* oxalic-acid-induced rupture of the In-O linkage in the In(OH)2(H2O)-OIn(OH)2(H2O) cluster (a model of In2O3) in aqueous solution, 3 further explicit waters, etchant at 1 mol/L, a path on which the metal first binds the new group: LC-ωPBE-D3(BJ)/SMD//B3LYP-D4 (remark: this method missed its lab check; the change with temperature is unreliable; the metal has fewer neighbors than in many solids, so may react far more easily than its film; the metal may hold too few waters; ωB97M-V's barriers on metals are below measured ones; forms with a further bridge, which can be much lower, were left out) log10 of the Eyring rate constant per bond (s⁻¹) at 80 °C and 1 M etchant 4.2
* aqueous cleavage of the Si-O bond of Si(OH)2-O in the ring Si(OH)2O(SiH2O)3 (a cluster model of SiO2) by HF with H3PO4, 3 further explicit waters, etchant at 1 mol/L, its parts already together, associative path: r2SCAN-D4/SMD//B3LYP-D4 (remark: this method missed its lab check; the change with temperature is unreliable) base-10 logarithm of the per-bond Eyring rate in s⁻¹ at 80 °C and a pre-associated etchant concentration of 1 mol L⁻¹ 3.5, base-10 logarithm of the per-bond Eyring rate in s⁻¹ at 160 °C and a pre-associated etchant concentration of 1 mol L⁻¹ 3.1
* Si-Si bond of SiF-Si at a corner of an H-terminated ten-atom silicon cluster (a (111) surface model), oxidized by H2O2 in the presence of HF in water, 3 further explicit waters, etchant at 1 mol/L, its parts already together, multistep oxidation: ωB97M-V/C-PCM//B3LYP-D4 (remark: this method missed its lab check; the change with temperature is unreliable) base-10 logarithm of the per-bond Eyring rate in s⁻¹ at 80 °C and a pre-associated etchant concentration of 1 mol L⁻¹ -3.5
* cleavage of the In–P bond by aqueous OH⁻ in the In(OH)2(H2O)-PH2 cluster model of InP, 3 further explicit waters, etchant at 1 mol/L, hydrolysis: LC-ωPBE-D3(BJ)/SMD//B3LYP-D4 (remark: this method missed its lab check; the change with temperature is unreliable; the metal has fewer neighbors than in many solids, so may react far more easily than its film; the metal may hold too few waters; ωB97M-V's barriers on metals are below measured ones) log10 of the Eyring rate constant per bond (s⁻¹) at 80 °C and 1 M etchant -3.1
* the aqueous oxidation of the Si-H bond of SiH(SiH3)(OH)-H (a cluster model of silicon) by HO2⁻, 3 further explicit waters, etchant at 1 mol/L, multistep oxidation: DLPNO-CCSD(T)/CBS//B3LYP-D4 plus ωB97M-V/SMD solvation (remark: this method missed its lab check; the change with temperature is unreliable) log10 of the Eyring rate constant per bond (s⁻¹) at 80 °C and 1 M etchant 5.5
* the aqueous cleavage of the B-N bond of B(NH2)(OH)-NHB(NH2)2 (a cluster model of boron nitride) by HF, 3 further explicit waters, etchant at 1 mol/L, associative path: r2SCAN-D4/SMD//B3LYP-D4 (remark: this method missed its lab check; the change with temperature is unreliable; probably overstates the barrier, as another protonated group would leave first) log10 of the Eyring rate constant per bond (s⁻¹) at 80 °C and 1 M etchant 7.1
* Si-O bond of Si(OH)2-O in the Si(OH)2O(SiH2O)3 ring broken by aqueous HF, as a cluster model of SiO2, 3 further explicit waters, etchant at 1 mol/L, associative path: LC-ωPBE-D3(BJ)/SMD//B3LYP-D4 (remark: this method missed its lab check) log10 of the Eyring rate constant per bond (s⁻¹) at 25 °C and 1 M etchant 2.3
* the aqueous cleavage of the Si-N bond of Si(NH2)(OH)2-NHSiH3 (a cluster model of silicon nitride) by OH⁻ with N(CH3)4⁺, 3 further explicit waters, etchant at 1 mol/L, its parts already together, associative path: LC-ωPBE-D3(BJ)/SMD//B3LYP-D4 (remark: this method missed its lab check; the change with temperature is unreliable; probably overstates the barrier, as another protonated group would leave first; ωB97M-V's Si-N barriers are far below those from measured etch rates) base-10 logarithm of the per-bond Eyring rate in s⁻¹ at 80 °C and a pre-associated etchant concentration of 1 mol L⁻¹ 3.4
* In(OH)2(H2O)-OSn(OH)3 cluster (model of an In-, Ga-, Zn- or Sn-based oxide such as IGZO or ITO) undergoing In-O bond cleavage by HF in aqueous solution, 3 further explicit waters, etchant at 1 mol/L, a path on which the metal first binds the new group: PBE0-D3(BJ)/SMD//B3LYP-D4 (remark: this method missed its lab check; the metal has fewer neighbors than in many solids, so may react far more easily than its film; the metal may hold too few waters; ωB97M-V's barriers on metals are below measured ones; forms with a further bridge, which can be much lower, were left out) log10 of the Eyring rate constant per bond (s⁻¹) at 25 °C and 1 M etchant 5.8
* aqueous cleavage of the In-O bond of In(OH)2(H2O)-OGa(OH)2(H2O) (a cluster model of an oxide of In, Ga, Zn or Sn, such as IGZO or ITO) by oxalic acid, 3 further explicit waters, etchant at 1 mol/L, a path on which the metal first binds the new group: PBE0-D3(BJ)/SMD//B3LYP-D4 (remark: this method missed its lab check; the change with temperature is unreliable; the metal has fewer neighbors than in many solids, so may react far more easily than its film; the metal may hold too few waters; ωB97M-V's barriers on metals are below measured ones; forms with a further bridge, which can be much lower, were left out) log10 of the Eyring rate constant per bond (s⁻¹) at 80 °C and 1 M etchant 6.0
* cleavage of the Si–O bond by aqueous OH⁻ in the Si(OSiH3)(OH)2-OSiH3 cluster model of SiO2, 2 further explicit waters, etchant at 1 mol/L, associative path: ωB97M-V/C-PCM//B3LYP-D4 (remark: this method missed its lab check; the change with temperature is unreliable) log10 of the Eyring rate constant per bond (s⁻¹) at 80 °C and 1 M etchant 5.2
* the aqueous cleavage of the Ti-O bond of Ti(OH)3-OTi(OH)3 (a cluster model of TiO2) by F⁻, 2 further explicit waters, etchant at 1 mol/L, a path on which the metal first binds the new group: LC-ωPBE-D3(BJ)/SMD//B3LYP-D4 (remark: this method missed its lab check; the change with temperature is unreliable; the metal has fewer neighbors than in many solids, so may react far more easily than its film; the metal may hold too few waters; ωB97M-V's barriers on metals are below measured ones; forms with a further bridge, which can be much lower, were left out) log10 of the Eyring rate constant per bond (s⁻¹) at 80 °C and 1 M etchant 6.7
* the aqueous cleavage of the Si-N bond of Si(OH)3-NH2 (a cluster model of silicon nitride) by H3PO4, 6 further explicit waters, etchant at 1 mol/L, associative path: LC-ωPBE-D3(BJ)/SMD//B3LYP-D4 (remark: this method missed its lab check; the change with temperature is unreliable; ωB97M-V's Si-N barriers are far below those from measured etch rates) log10 of the Eyring rate constant per bond (s⁻¹) at 80 °C and 1 M etchant 7.9, log10 of the Eyring rate constant per bond (s⁻¹) at 160 °C and 1 M etchant 8.7
* Zr–O bond cleavage by HF in the zirconium silicate cluster model Zr(OSiH3)2(OH)-OSiH3 in aqueous solution, 3 further explicit waters, etchant at 1 mol/L, a path on which the metal first binds the new group: PBE0-D3(BJ)/SMD//B3LYP-D4 (remark: this method missed its lab check; the change with temperature is unreliable; the metal has fewer neighbors than in many solids, so may react far more easily than its film; the metal may hold too few waters; ωB97M-V's barriers on metals are below measured ones; forms with a further bridge, which can be much lower, were left out) log10 of the Eyring rate constant per bond (s⁻¹) at 80 °C and 1 M etchant 5.5
* the aqueous cleavage of the Ge-O bond of Ge(OGeH3)2(OH)-OGeH3 (a cluster model of GeO2) by H2O2 (keeping its O-O bond), 3 further explicit waters, etchant at 1 mol/L, associative path: ωB97M-V/C-PCM//B3LYP-D4 (remark: this method missed its lab check; the change with temperature is unreliable) log10 of the Eyring rate constant per bond (s⁻¹) at 80 °C and 1 M etchant 0.8
* Si-Si bond oxidation by H2O2 in water (silicon cluster model Si(SiH3)F2-SiH3), 1 further explicit water, etchant at 1 mol/L, multistep oxidation: r2SCAN-D4/SMD//B3LYP-D4 (remark: this method missed its lab check; the change with temperature is unreliable) log10 of the Eyring rate constant per bond (s⁻¹) at 80 °C and 1 M etchant -2.4
* cleavage by aqueous H3PO4 of the W–N bond in a WO2(OH)-NHWO2OH cluster modeling the oxidized surface of tungsten nitride, 3 further explicit waters, etchant at 1 mol/L, a path on which the metal first binds the new group: r2SCAN-D4/SMD//B3LYP-D4 (remark: this method missed its lab check; the change with temperature is unreliable; the vibrations don't confirm a saddle; the metal has fewer neighbors than in many solids, so may react far more easily than its film; the metal may hold too few waters; ωB97M-V's barriers on metals are below measured ones; forms with a further bridge, which can be much lower, were left out) log10 of the Eyring rate constant per bond (s⁻¹) at 80 °C and 1 M etchant 8.9, log10 of the Eyring rate constant per bond (s⁻¹) at 160 °C and 1 M etchant 9.8
* the aqueous oxidation of the Si-Si bond of SiHF2-SiH3 (a cluster model of silicon) by H2O2 with HCl, 3 further explicit waters, etchant at 1 mol/L, its parts already together, multistep oxidation: LC-ωPBE-D3(BJ)/SMD//B3LYP-D4 (remark: this method missed its lab check; the change with temperature is unreliable) base-10 logarithm of the per-bond Eyring rate in s⁻¹ at 80 °C and a pre-associated etchant concentration of 1 mol L⁻¹ -2.4
* B-O bond cleavage in BF2-OSi(OH)3 (a borosilicate glass cluster model) by HF with H3O⁺ in aqueous solution, 3 further explicit waters, etchant at 1 mol/L, its parts already together, associative path: r2SCAN-D4/SMD//B3LYP-D4 (remark: this method missed its lab check; rough, as its top isn't a saddle) base-10 logarithm of the per-bond Eyring rate in s⁻¹ at 25 °C and a pre-associated etchant concentration of 1 mol L⁻¹ 0.8
* scission by aqueous OH⁻ of the Ge–N bond in a GeF3-NHGe(OH)3 cluster modeling the oxidized surface of germanium nitride, 3 further explicit waters, etchant at 1 mol/L, associative path: r2SCAN-D4/SMD//B3LYP-D4 (remark: this method missed its lab check; the change with temperature is unreliable) log10 of the Eyring rate constant per bond (s⁻¹) at 80 °C and 1 M etchant 8.7
* NH3-facilitated splitting of the Si(OH)3-OB(OH)2 cluster (borosilicate glass model) at its Si-O linkage by a water molecule in aqueous medium, 3 further explicit waters, etchant at 1 mol/L, associative path: PBE0-D3(BJ)/SMD//B3LYP-D4 (remark: this method missed its lab check; the change with temperature is unreliable) log10 of the Eyring rate constant per bond (s⁻¹) at 80 °C and 1 M etchant 3.6
* the aqueous cleavage of the Ge-H bond of GeH3-H by HF with H3O⁺, 3 further explicit waters, etchant at 1 mol/L, its parts already together, direct path with no adduct: ωB97M-V/C-PCM//B3LYP-D4 (remark: this method missed its lab check; the change with temperature is unreliable; ωB97M-V's barriers for Ge and SiGe are far above those from measured etch rates) base-10 logarithm of the per-bond Eyring rate in s⁻¹ at 80 °C and a pre-associated etchant concentration of 1 mol L⁻¹ -9.2
* the aqueous cleavage of the B-O bond of B(OH)2-OSi(OH)3 (a cluster model of borosilicate glass) by H3PO4 with H3O⁺, 3 further explicit waters, etchant at 1 mol/L, its parts already together, associative path: LC-ωPBE-D3(BJ)/SMD//B3LYP-D4 (remark: this method missed its lab check; the change with temperature is unreliable) base-10 logarithm of the per-bond Eyring rate in s⁻¹ at 80 °C and a pre-associated etchant concentration of 1 mol L⁻¹ 2.0, base-10 logarithm of the per-bond Eyring rate in s⁻¹ at 160 °C and a pre-associated etchant concentration of 1 mol L⁻¹ 1.9
* Si-O bond cleavage in the Si(OH)3-OC(O)CH3 cluster model of deposited SiO2 by the HF2⁻ anion in aqueous solution, 3 further explicit waters, etchant at 1 mol/L, associative path: r2SCAN-D4/SMD//B3LYP-D4 (remark: this method missed its lab check; the change with temperature is unreliable) log10 of the Eyring rate constant per bond (s⁻¹) at 80 °C and 1 M etchant 8.4